Computed values

With PET-OMat-S (machine-learned potential), we obtain for the Cr-Pt compound CrPt4 [I4/m, no. 87] a volume of 15.0 Å³ per atom.
With PBEsol, we obtain for the (110) face of Ba-Cu-Sn compound BaCuSn [C2/m, no. 12] (12.4 Å film) a mean distance to the nearest neighbour of 2.744 Å, a distance between the film's outermost nuclei of 11.18 Å and a shortest distance between two atoms of 2.427 Å.